According to LDA, ZrV3Co4Ge4 (space group Pm) has a density of states within about 0.4 eV of the Fermi level of 0.895 states/eV per atom.

At the PBEsol level, Ti4PbC3 (space group P6_3/mmc) shows a density of states within about 0.4 eV of the Fermi level of 0.328 states/eV per atom.

At the r2SCAN-L level, TiCoRhSi (space group Cmmm) (+1% (001) biaxial strain) shows a density of states within about 0.4 eV of the Fermi level of 0.638 states/eV per atom.

According to LDA, UPdSb2 (space group P4/nmm) (+3% equibiaxial strain in (001), other strain components zero) has a density of states within about 0.4 eV of the Fermi level of 1.981 states/eV per atom and a largest spin moment on one atom of 1.875 μB.

According to PBEsol, Fe12Al3Ga (space group Imm2) (spin-restricted) has a density of states within about 0.4 eV of the Fermi level of 1.984 states/eV per atom and an energy relative to the ferromagnetic start of 241.8 meV per Fe atom.

At the rev-vdW-DF2 level, Mg2Y2Rh4SnSi3 (space group P1) shows a density of states within about 0.4 eV of the Fermi level of 0.467 states/eV per atom.

According to r2SCAN+D3(BJ), TiMo3Se6Te2 (space group Imm2) (+2.25% (010) biaxial strain) has a density of states within about 0.4 eV of the Fermi level of 0.389 states/eV per atom, an energy relative to the unstrained cell of 11.35 meV/atom and a mean in-plane stress, positive in tension of 3.756 GPa.

According to LDA, CdSn2Se2Te (space group Fmmm) has a density of states within about 0.4 eV of the Fermi level of 0.217 states/eV per atom.

According to r2SCAN, Ta5Ga3 (space group I4/mcm) (+1.6% equibiaxial strain in (110), other strain components zero) has a density of states within about 0.4 eV of the Fermi level of 0.555 states/eV per atom and a mean in-plane stress, positive in tension of 6.749 GPa.

According to AM05, Cu2CdGeTe4 (space group Ama2) has a density of states within about 0.4 eV of the Fermi level of 0.400 states/eV per atom.

According to HSE06, Fe2ZnAl (space group I4/mmm) (ferromagnetically ordered) has a density of states within about 0.4 eV of the Fermi level of 0.334 states/eV per atom, a spin polarisation near the Fermi level of -25.40 % and a largest spin moment on one atom of 2.960 μB.

According to PBEsol, Sc6Se5 (space group C2/m) has a density of states within about 0.4 eV of the Fermi level of 0.582 states/eV per atom, a shear modulus (Hill average) of 37.76 GPa, a Young's modulus (Hill average) of 97.60 GPa, a Poisson's ratio (Hill average) of 0.292, a longitudinal speed of sound in a polycrystal of 5.139 km/s and a transverse speed of sound in a polycrystal of 2.784 km/s.

According to r2SCAN, Hf7Co6 (space group R-3m) (keeping the Nb7Co6 lattice) has a density of states within about 0.4 eV of the Fermi level of 0.787 states/eV per atom.

At the r2SCAN level, Fe4Co6Pd5Pt (space group P-1) (remark: doubtful: the cells may differ in a second way, such as a distortion that only some of them made, so their differences needn't come from the stated change) shows a density of states within about 0.4 eV of the Fermi level of 0.807 states/eV per atom, a spin polarisation near the Fermi level of -68.39 % and a largest spin moment on one atom of 3.016 μB.

According to PBEsol, Hf3Ir4Si4 (space group Immm) has a density of states within about 0.4 eV of the Fermi level of 0.432 states/eV per atom.

According to GAM, Ti2Nb4Ni9 (space group P-1) has a density of states within about 0.4 eV of the Fermi level of 1.031 states/eV per atom.

At the BLYP level, YCoNi3Sn6 (space group Cm) shows a density of states within about 0.4 eV of the Fermi level of 0.606 states/eV per atom.

At the r2SCAN level, Ru3GaGe2 (space group P-6m2) shows a density of states within about 0.4 eV of the Fermi level of 1.142 states/eV per atom and an energy relative to the P6/mmm order with 60% unlike pairs of 88.23 meV/atom.

According to HSE12s, Hf3NbO8 (space group Cmmm) (remark: doubtful: a missing or small moment may come from starting with too little spin, or none) has a density of states within about 0.4 eV of the Fermi level of 0.234 states/eV per atom.

At the LDA level, UPt4B (space group P6/mmm) (+0.5% (11-20) biaxial strain) shows a density of states within about 0.4 eV of the Fermi level of 1.514 states/eV per atom, a spin polarisation near the Fermi level of 75.40 %, a largest spin moment on one atom of 1.983 μB and a mean in-plane stress, positive in tension of 2.339 GPa.

According to rSCAN, YNi4Si6 (space group I-42m) (keeping the YRu4Si6 lattice) has a density of states within about 0.4 eV of the Fermi level of 0.440 states/eV per atom.

At the LAK level, Ti3NbAl8 (space group Cm) (+2% strain applied along the [010] axis) shows a density of states within about 0.4 eV of the Fermi level of 0.388 states/eV per atom.

According to r2SCAN, Rh4Ni3PtGe4 (space group P-43m) (at 3 GPa) has a density of states within about 0.4 eV of the Fermi level of 0.428 states/eV per atom.

According to WC, ZrPb2 (space group Fddd) has a density of states within about 0.4 eV of the Fermi level of 0.647 states/eV per atom.

At the BLYP level, Hf2Fe2Ir4CoNi3Ga4 (space group Fmm2) shows a density of states within about 0.4 eV of the Fermi level of 0.589 states/eV per atom, a spin polarisation near the Fermi level of -38.98 % and a largest spin moment on one atom of 2.595 μB.

According to PBEsol, Ca4PtAg (space group C2/c) (+1.6% (001) biaxial strain) has a density of states within about 0.4 eV of the Fermi level of 0.650 states/eV per atom, an energy relative to the unstrained cell of 2.304 meV/atom and a mean in-plane stress, positive in tension of 0.921 GPa.

According to HSE06, Co6PtGe4 (space group P3m1) (+3% biaxial strain in the (0001) plane) (remark: doubtful: this method may have relaxed the cell to another structure than the given one) has a density of states within about 0.4 eV of the Fermi level of 0.301 states/eV per atom, a spin polarisation near the Fermi level of -14.87 %, a largest spin moment on one atom of 2.034 μB, an energy relative to the unstrained cell of 20.03 meV/atom and a mean in-plane stress, positive in tension of 6.626 GPa.

At the r2SCAN level, AgTiSnS4 (space group Imma) (+2% strain along [001], no Poisson relaxation) shows a density of states within about 0.4 eV of the Fermi level of 0.303 states/eV per atom, an energy relative to the unstrained cell of 2.581 meV/atom and a uniaxial stress, positive in tension of 2.079 GPa.

At the HSE06 level, NbMnPt4Al2 (space group P4/mmm) (remark: not the ground state) shows a density of states within about 0.4 eV of the Fermi level of 0.299 states/eV per atom, a spin polarisation near the Fermi level of -8.54 % and a largest spin moment on one atom of 4.304 μB.

At the HISS level, Co3Pt4Cu5 (space group P3m1) (-1.5% strain applied along the [11-20] axis) shows a density of states within about 0.4 eV of the Fermi level of 0.309 states/eV per atom, a spin polarisation near the Fermi level of -1.93 % and a largest spin moment on one atom of 2.386 μB.

According to optPBE-vdW, Ti3Ru2Ir (space group I4/mmm) (+1.2% biaxial strain in the (001) plane) has a density of states within about 0.4 eV of the Fermi level of 0.976 states/eV per atom.

At the BLYP level, MnAuLi (space group I4mm) (spins up-up-down) shows a density of states within about 0.4 eV of the Fermi level of 0.551 states/eV per atom, a spin polarisation near the Fermi level of -10.93 %, a largest spin moment on one atom of 3.866 μB and an energy relative to the parallel start of 66.96 meV per Mn atom.